DFT results

Within HSE06 on r2SCAN geometries, an O atom (bonded to 2 Ga and 1 Zn; 3.39 Å from the defect) at interstitial H (charge -1; as H on metal; nearest metals Ga at 1.6 Å, Zn at 2.5 Å, Zn at 3.0 Å, Zn at 3.1 Å and Zn at 3.2 Å) in amorphous Ga-Zn oxide (Ga:Zn = 2:1) (remark: such values missed their lab check; a learned potential made the glass; usually not the lowest form at this charge) is found to have a quadrupole coupling C_Q of ¹⁷O of 5.18 MHz.

Within r2SCAN-D4//ωB97X-D3(BJ), gaseous Ni(OH)(hfac) (name: (hexafluoroacetylacetonato)(hydroxo)nickel) (remark: not checked against measurements; a ground state's spin is unsure; this method's vertical and adiabatic electronic energies are in an impossible order, so at least one is poor) is found to have an adiabatic ionization energy of 9.64 eV.

Ir on C's site in C (Fd-3m) (charge 0, spin 1/2, about C3v symmetry, nucleus: C with 4 C at 1.51 to 1.55 Å, 3.83 Å from the atom with the most spin, mean of 3 alike) was studied in DFT-HSE06, where its isotropic ¹³C hyperfine coupling a equals 35.8 MHz, its axial ¹³C hyperfine coupling b (A∥ = a + 2b) equals 2.77 MHz, its net spin on the atom (in its Voronoi cell) equals 0.025 electrons, its net s spin on the atom (in its PAW sphere) equals 0.005 electrons and its net p spin on the atom (in its PAW sphere) equals 0.013 electrons.

Within LDA on r2SCAN+rVV10 geometries, a T-phase (P4mm) PbTiO3 (001) layer between two grounded Cr (001) contacts (16 cation planes thick, ending in TiO2 below and PbO above, bcc Cr strained to fit the film, abrupt single-domain model, polarized away from the top interface) (remark: the same calculation in HSE06 missed its lab check; sensitive to the k-mesh; carriers spilled into the film in r2SCAN+rVV10, so barriers and fields reflect a pinned band edge, not the interface) is found to have an electron barrier (interface that the polarization points away from) of -0.11 eV, an electron barrier (interface that the polarization points toward) of -0.21 eV, a hole barrier (interface that the polarization points away from) of 1.73 eV and a hole barrier (interface that the polarization points toward) of 1.82 eV.